{"compound": "FePdSe4", "space_group": "C2/m", "method": "r2SCAN+rVV10", "bulk modulus [GPa]": 53}
{"compound": "Sr3Cr2ZrO9", "space_group": "C2", "method": "r2SCAN+U", "distance to the next valence band of its spin [eV]": 0.03}